First-principles data

We ran r²SCAN on GeTa3(PO4)6 in R3 and found that its electron DOS mass mde is 5.6 mₑ, its Nc at 300 K is 3.3e+20 cm⁻³, its ΔE to next CB (same spin) is 0.04 eV, its spin splitting between the conduction band edges is 0.14 eV, its effective mass of holes is 10 mₑ and its effective hole mass for density of states calculations is 8.2 mₑ.
We ran r²SCAN on RbAuH2 in I4/mcm and found that its electron DOS mass mde is 0.40 mₑ, its Nc at 300 K is 6.3e+18 cm⁻³, its E_CB2 − E_CB1 is 2.57 eV, its effective mass of holes is 0.72 mₑ, its effective hole mass for density of states calculations is 2.2 mₑ and its effective density of states in the valence band at 300 K is 8.4e+19 cm⁻³.
We ran r2SCAN+U on KNaUBr6 in P-31c and found that its electron DOS mass mde is 15 mₑ, its Nc at 300 K is 1.4e+21 cm⁻³, its ΔE to next CB (same spin) is 0.00 eV, its spin splitting between the conduction band edges is 1.00 eV, its effective mass of holes is 21 mₑ and its effective hole mass for density of states calculations is 14 mₑ.
We ran r2SCAN+U on MgCrF6 in P312 and found that its electron DOS mass mde is 10 mₑ, its Nc at 300 K is 8.3e+20 cm⁻³, its ΔE to next CB (same spin) is 1.54 eV, its effective mass of holes is 11 mₑ, its effective hole mass for density of states calculations is 19 mₑ and its effective density of states in the valence band at 300 K is 2.1e+21 cm⁻³.
We ran r2SCAN+rVV10 on Ba2CeThP4 in P2/m and found that its electron DOS mass mde is 2.5 mₑ, its Nc at 300 K is 9.7e+19 cm⁻³, its E_CB2 − E_CB1 is 0.00 eV, its effective mass of holes is 0.84 mₑ, its effective hole mass for density of states calculations is 1.5 mₑ and its effective density of states in the valence band at 300 K is 4.5e+19 cm⁻³.
We ran r2SCAN+rVV10 on Rb2PaCl6 in P-3m1 and found that its electron DOS mass mde is 11 mₑ, its Nc at 300 K is 9.3e+20 cm⁻³, its ΔE to next CB (same spin) is 0.00 eV, its spin splitting between the conduction band edges is 0.40 eV, its effective hole mass for density of states calculations is 19 mₑ and its effective density of states in the valence band at 300 K is 2e+21 cm⁻³.
We ran r2SCAN+rVV10 on C11H10Cl2N2 in Cc and found that its electron DOS mass mde is 18 mₑ, its Nc at 300 K is 1.9e+21 cm⁻³, its E_CB2 − E_CB1 is 0.00 eV, its effective mass of holes is 9.1 mₑ, its effective hole mass for density of states calculations is 7.5 mₑ and its effective density of states in the valence band at 300 K is 5.1e+20 cm⁻³.
We ran r2SCAN+rVV10 on Sr5Bi3H in I4/mcm and found that its electron DOS mass mde is 1.4 mₑ, its Nc at 300 K is 4.1e+19 cm⁻³, its E_CB2 − E_CB1 is 0.36 eV, its effective mass of holes is 0.68 mₑ, its effective hole mass for density of states calculations is 2.3 mₑ and its effective density of states in the valence band at 300 K is 8.7e+19 cm⁻³.
When KH2S4 in P1 is calculated with r2SCAN+rVV10, the electron DOS mass mde is 7.8 mₑ, the Nc at 300 K is 5.4e+20 cm⁻³, the E_CB2 − E_CB1 is 0.09 eV, the effective mass of holes is 2.8 mₑ, the effective hole mass for density of states calculations is 3.7 mₑ and the effective density of states in the valence band at 300 K is 1.8e+20 cm⁻³.
We ran r2SCAN+U on Ba2SrCr2O8 in P1 and found that its electron DOS mass mde is 9.0 mₑ, its Nc at 300 K is 6.7e+20 cm⁻³, its ΔE to next CB (same spin) is 0.01 eV, its spin splitting between the conduction band edges is 0.86 eV, its effective mass of holes is 9.2 mₑ and its effective hole mass for density of states calculations is 5.4 mₑ.
When BaV2Cl6 in P-31m is calculated with r2SCAN+U+rVV10, the electron DOS mass mde is 7.1 mₑ, the Nc at 300 K is 4.7e+20 cm⁻³, the ΔE to next CB (same spin) is 0.00 eV, the spin splitting between the conduction band edges is 0.55 eV, the effective mass of holes is 15 mₑ and the effective hole mass for density of states calculations is 16 mₑ.
When Mg2UMoO6 in R3 is calculated with r2SCAN+U, the electron DOS mass mde is 5.8 mₑ, the Nc at 300 K is 3.5e+20 cm⁻³, the ΔE to next CB (same spin) is 0.04 eV, the spin splitting between the conduction band edges is 0.26 eV, the effective mass of holes is 7.3 mₑ and the effective hole mass for density of states calculations is 13 mₑ.